First-principles data

Ir (#225), suspended (111)-oriented film, 3.11 nm in thickness,, 14 atomic layers thick, top surface covered by an ordered oxygen overlayer at 7.8 atoms nm⁻², T = 300 K, current ∥ [1-21]; PBEsol + non-self-consistent spin-orbit coupling on rescaled r2SCAN geometries (remark: not checked against measurements); ballistic conductance per width (Fermi level shifted by -0.2 eV) 55.4 G₀/nm; ballistic conductance per width (Fermi level shifted by -0.1 eV) 56.2 G₀/nm; ballistic conductance per width (Fermi level shifted by +0.1 eV) 55.2 G₀/nm; ballistic conductance per width (Fermi level shifted by +0.2 eV) 53.4 G₀/nm